Fe<sub>3</sub>Co<sub>2</sub>, (0001)-oriented slab, ~8 Å thick ({111} of the parent cubic lattice), outermost Co replaced by Mn by DFT-LDA -> WF 3.94 eV
SnSi4C5 (P3m1), Al substituting for Sn, 1 in 7 by r2SCAN meta-GGA (remark: doubtful: the moment doesn't fit the electron count, so bands are partly filled on this k-mesh) -> net spin magnetisation per cell 0.556 μ_B, highest spin moment of any atom 0.053 μ_B